{"compound": "Rb3VCO8", "space_group": "Cm, #8", "system": "neutral point defect Va_O (site 4 of 6), 26-atom supercell, elemental reference states", "method": "LAK", "remark": "doubtful: it includes the strain energy of another functional's geometry", "E_f [eV]": 4.65}
{"compound": "CdZnS2", "space_group": "Pmn21", "system": "(110) surface, 13.7 Å film", "method": "GGA-PBEsol", "valence band maximum below the vacuum level [eV]": 5.93}
{"compound": "Ge7Si5C2", "space_group": "R3m", "system": "neutral C interstitial, 42-atom cell", "method": "HSE", "electronic DOS in a window of about ±0.4 eV centered on the Fermi energy [states/eV per atom]": 0.116}
{"compound": "Be2HgZnTe4", "space_group": "P3m1", "system": "(11-20) surface, 6.3 Å film", "method": "GGA-PBEsol", "theoretical smallest direct gap [eV]": 1.619}
{"compound": "(100) SrLaSi3 surface", "space_group": "Cmcm, #63", "system": "d_slab = 9.0 Å", "method": "optB88-vdW", "remark": "doubtful", "electronic DOS in a window of about ±0.2 eV centered on the Fermi energy [states/eV per atom]": 0.752}
{"compound": "ZrPt8", "space_group": "I4/mmm, #139", "method": "SevenNet-0 (machine-learned potential)", "V/N [Å³/atom]": 16.2}
{"compound": "Hg2OCl", "space_group": "P-1", "system": "S substituting for O, 1 in 8", "method": "r2SCAN+D4", "theoretical max. energy gap near EF [eV]": 1.954, "theoretical gap between the highest occupied and lowest unoccupied levels [eV]": 1.954}
{"compound": "Heusler NbCo2Al", "space_group": "Fm-3m", "method": "optB88-vdW", "remark": "doubtful: the average over energy may be far from the value at the Fermi level itself, and can even change the other way", "electron spin polarization in an energy window around EF [%]": 17.75}
{"compound": "ordered CoAs0.25Sb0.75", "space_group": "Pmm2, #25", "method": "GGA-PBEsol", "electronic DOS in a window of about ±0.4 eV centered on the Fermi energy [states/eV per atom]": 0.708}
{"compound": "La3Ti4O12", "space_group": "Amm2, #38", "system": "neutral point defect H_i, 38-atom supercell, elemental reference states", "method": "GGA-PBEsol", "E_f [eV]": 0.31}
{"compound": "NbWSi3C5", "space_group": "P3m1, #156", "system": "neutral point defect C_Si (site 2 of 3), 40-atom supercell", "method": "r²SCAN", "electronic DOS in a window of about ±0.4 eV centered on the Fermi energy [states/eV per atom]": 0.291}
{"compound": "(001) CrPd2Au6 surface", "space_group": "C2/m, #12", "system": "d_slab = 12.1 Å", "method": "HSE", "remark": "not the ground state", "workfunction [eV]": 5.07}
{"compound": "Zr2TiIr2In3", "space_group": "Amm2, #38", "system": "point defect Nb_Zr, substitution level 1/6", "method": "r²SCAN", "ΔE_sub [eV]": 1.21}
{"compound": "ordered In0.5Al0.5S", "space_group": "C2/m, #12", "system": "point defect N_S (2-fold site), substitution level 1/16", "method": "HISS", "electronic DOS in a window of about ±0.4 eV centered on the Fermi energy [states/eV per atom]": 0.075}
{"compound": "ScNbAs", "space_group": "Fmmm, #69", "method": "GGA-PBEsol", "electronic DOS in a window of about ±0.4 eV centered on the Fermi energy [states/eV per atom]": 0.658}
{"compound": "VZn3Ga3", "space_group": "R-3m, #166", "method": "r²SCAN", "heat of formation [eV atom⁻¹]": -0.12}
{"compound": "NaCdAs", "space_group": "Pnma", "system": "(001) surface, 4.0 Å film", "method": "GGA-PBEsol", "surface energy γ [J m⁻²]": 0.46}
{"compound": "TiNb7", "space_group": "I4/mmm, #139", "system": "point defect Hf_Nb (site 1 of 3), substitution level 1/28", "method": "HSE", "electronic DOS in a window of about ±0.4 eV centered on the Fermi energy [states/eV per atom]": 1.227}
{"compound": "La2Ru3RhSi2P2", "space_group": "C2, #5", "method": "MACE-MPA-0 (machine-learned potential)", "aggregate shear-wave velocity VS [km s⁻¹]": 3.098, "Debye temperature from elastic constants [K]": 396.3}
{"compound": "FeRuCo6Ni6", "space_group": "Amm2, #38", "method": "SevenNet-0 (machine-learned potential)", "heat of formation [eV atom⁻¹]": 0.04}
{"compound": "(100) HfTi2Al2 surface", "space_group": "P4/mbm, #127", "system": "d_slab = 3.7 Å", "method": "HSE", "workfunction [eV]": 4.06}
{"compound": "ordered WS1.5Te0.5", "space_group": "C2/m, #12", "system": "2D form, 3L", "method": "HISS", "effective mass of electrons [m0]": 0.50}
{"compound": "(11-20) Sc2BiS surface", "space_group": "R-3m, #166", "system": "d_slab = 5.7 Å", "method": "rev-vdW-DF2", "workfunction [eV]": 4.10}
{"compound": "V3S4 (trivanadium tetrasulfide)", "space_group": "P63/m, #176", "method": "r²SCAN", "electronic DOS in a window of about ±0.4 eV centered on the Fermi energy [states/eV per atom]": 0.506}
{"compound": "V5S8 (pentavanadium octasulfide)", "space_group": "C2/m, #12", "method": "PBEsol+DMFT", "largest long-lived d-shell local moment in the paramagnetic state [Bohr magnetons]": 2.121, "largest unscreened (instantaneous) d-shell local moment [Bohr magnetons]": 2.498}
{"compound": "Sc3HfCu2", "space_group": "P4/mmm", "system": "neutral Sc vacancy (8-fold site), 24-atom cell", "method": "HSE", "electronic DOS in a window of about ±0.4 eV centered on the Fermi energy [states/eV per atom]": 0.729}
{"compound": "MgAl2O4", "space_group": "Cmcm", "system": "H substituting for O (next to 4 Al), 1 in 40", "method": "GGA-PBEsol", "total magnetic moment per cell [Bohr magnetons]": 1, "largest local magnetic moment (spin contribution) [Bohr magnetons]": 0.107}
{"compound": "(100) La2Pd2Sn surface", "space_group": "P4/mbm, #127", "system": "d_slab = 7.8 Å", "method": "GGA-PBEsol", "workfunction [eV]": 2.73}
{"compound": "La4Zn4AlIn3", "space_group": "Pm", "method": "GGA-PBEsol", "heat of formation [eV atom⁻¹]": -0.46}
{"compound": "In5Al3As8", "space_group": "Pm", "system": "neutral In vacancy (site 2 of 5), 32-atom cell", "method": "r2SCAN+D3(BJ)", "remark": "doubtful", "total magnetic moment per cell [Bohr magnetons]": 0.953}
{"compound": "Ca4Au6In2Al7Ga", "space_group": "I-42m, #121", "method": "PET-OMat-S (machine-learned potential)", "aggregate shear-wave velocity VS [km s⁻¹]": 1.747, "Debye temperature from elastic constants [K]": 211.5}
{"compound": "Sc3HfSn2C2", "space_group": "P3m1, #156", "system": "neutral point defect v_Sc (site 3 of 3), 32-atom supercell", "method": "r²SCAN", "mean outward relaxation of the nearest neighbours around the defect [Å]": 0.151, "largest displacement of a host atom [Å]": 0.151}